Computed values

crystal  space group  theory  result
Ca3Mg2Ni2As4  P-3m1, trigonal  r2SCAN+SOC  magnetic anisotropy constant -0.23 MJ/m³; magnetic anisotropy energy -0.17 meV per magnetic atom
NiIr6Ga5  Immm, orthorhombic  r2SCAN+SOC  magnetic anisotropy constant 0.94 MJ/m³; magnetic anisotropy energy 0.95 meV per magnetic atom
WMnIr6  P4/mmm, tetragonal  r2SCAN+SOC  magnetic anisotropy constant -0.41 MJ/m³; magnetic anisotropy energy -0.29 meV per magnetic atom
AgNi6S8  R-3, rhombohedral  r2SCAN+SOC  magnetic anisotropy constant -0.0032 MJ/m³; magnetic anisotropy energy -0.0008 meV per magnetic atom
FeNi14Sb  P4/mmm, tetragonal  r2SCAN+SOC  magnetic anisotropy constant 0.34 MJ/m³; magnetic anisotropy energy 0.029 meV per magnetic atom; magnetic anisotropy field 1.1 T; magnetic hardness parameter 0.85; bound on the energy product 116 kJ/m³
FeCoSi2  P2_1, monoclinic  r2SCAN+SOC  magnetic anisotropy constant 0.090 MJ/m³; magnetic anisotropy energy 0.012 meV per magnetic atom; magnetic anisotropy field 0.79 T; magnetic hardness parameter 1.18; bound on the energy product 16 kJ/m³
V4OF11  P1, triclinic  r2SCAN+SOC  magnetic anisotropy constant 0.14 MJ/m³; magnetic anisotropy energy 0.045 meV per magnetic atom
Ta3Nb4Co6  R-3m, rhombohedral  r2SCAN+SOC  magnetic anisotropy constant 0.049 MJ/m³; magnetic anisotropy energy 0.0095 meV per magnetic atom
LaCo3  Pmmn, orthorhombic  r2SCAN+SOC  magnetic anisotropy constant 0.14 MJ/m³; magnetic anisotropy energy 0.021 meV per magnetic atom
Sc5Co2Te  I4/mcm  r2SCAN+SOC  magnetic anisotropy constant -0.16 MJ/m³; magnetic anisotropy energy -0.080 meV per magnetic atom
vanadium monoselenide (VSe)  P6_3/mmc, hexagonal  r2SCAN+SOC  magnetic anisotropy constant 0.065 MJ/m³; magnetic anisotropy energy 0.015 meV per magnetic atom
Fe2Ni2Pd3  C2/m, monoclinic  r2SCAN+SOC  magnetic anisotropy constant 0.36 MJ/m³; magnetic anisotropy energy 0.052 meV per magnetic atom; magnetic anisotropy field 0.80 T; magnetic hardness parameter 0.59; bound on the energy product 258 kJ/m³
Ti2Pd5Cu  I4/mmm, tetragonal  r2SCAN+SOC  magnetic anisotropy constant 0.049 MJ/m³; magnetic anisotropy energy 0.018 meV per magnetic atom
TiCrB4  P6/mmm, hexagonal  r2SCAN+SOC  magnetic anisotropy constant -0.0010 MJ/m³; magnetic anisotropy energy -0.0003 meV per magnetic atom
HfMn2Pd9  P4/mmm  r2SCAN+SOC  magnetic anisotropy constant 0.15 MJ/m³; magnetic anisotropy energy 0.085 meV per magnetic atom
V5Fe3  P4/mmm, tetragonal  r2SCAN+SOC  magnetic anisotropy constant 0.056 MJ/m³; magnetic anisotropy energy 0.0045 meV per magnetic atom
inverse weberite MnGaF5·2H2O  -  r2SCAN+SOC  magnetic anisotropy constant 0.017 MJ/m³; magnetic anisotropy energy 0.014 meV per magnetic atom
SrScNi10  Pmmm  r2SCAN+SOC  magnetic anisotropy constant 0.60 MJ/m³; magnetic anisotropy energy 0.060 meV per magnetic atom; magnetic anisotropy field 4.8 T; magnetic hardness parameter 2.77; bound on the energy product 19 kJ/m³
Sc4Co3Ni  P4/mmm, tetragonal  r2SCAN+SOC  magnetic anisotropy constant -0.010 MJ/m³; magnetic anisotropy energy -0.0027 meV per magnetic atom
Ra3IrO6  C2/m, monoclinic  r2SCAN+SOC  magnetic anisotropy constant 0.0058 MJ/m³; magnetic anisotropy energy 0.0065 meV per magnetic atom
C14H8Mn2N2O10  P21/c  r2SCAN+SOC  magnetic anisotropy constant 0.020 MJ/m³; magnetic anisotropy energy 0.023 meV per magnetic atom
FePtCu2  Pmm2  r2SCAN+SOC  magnetic anisotropy constant 1.02 MJ/m³; magnetic anisotropy energy 0.33 meV per magnetic atom
MnRh5Al4  P4/mmm, tetragonal  r2SCAN+SOC  magnetic anisotropy constant -0.12 MJ/m³; magnetic anisotropy energy -0.10 meV per magnetic atom
CoNi5Rh2  I4/mmm  r2SCAN+SOC  magnetic anisotropy constant 0.82 MJ/m³; magnetic anisotropy energy 0.079 meV per magnetic atom; magnetic anisotropy field 2.2 T; magnetic hardness parameter 1.06; bound on the energy product 182 kJ/m³
YCo12  I4/mmm  r2SCAN+SOC  magnetic anisotropy constant 0.15 MJ/m³; magnetic anisotropy energy 0.013 meV per magnetic atom; magnetic anisotropy field 0.25 T; magnetic hardness parameter 0.28; bound on the energy product 260 kJ/m³
Ta3Fe8Al  P3m1, trigonal  r2SCAN+SOC  magnetic anisotropy constant 1.41 MJ/m³; magnetic anisotropy energy 0.17 meV per magnetic atom; magnetic anisotropy field 3.1 T; magnetic hardness parameter 1.15; bound on the energy product 267 kJ/m³
Ba3Fe2MoO9  P-3m1, trigonal  r2SCAN+SOC  magnetic anisotropy constant 0.055 MJ/m³; magnetic anisotropy energy 0.034 meV per magnetic atom
6H-Ba3CaRu2O9  -  r2SCAN+SOC  magnetic anisotropy constant 0.19 MJ/m³
Hf3ZrMn8  R3m  r2SCAN+SOC  magnetic anisotropy constant 0.43 MJ/m³; magnetic anisotropy energy 0.065 meV per magnetic atom
Fe3Co4Zn  P4/mmm, tetragonal  r2SCAN+SOC  magnetic anisotropy constant -0.40 MJ/m³; magnetic anisotropy energy -0.032 meV per magnetic atom
NiCu  Cm, monoclinic  r2SCAN+SOC  magnetic anisotropy constant 0.87 MJ/m³; magnetic anisotropy energy 0.12 meV per magnetic atom
Hf3Co8In  P3m1  r2SCAN+SOC  magnetic anisotropy constant -0.46 MJ/m³; magnetic anisotropy energy -0.058 meV per magnetic atom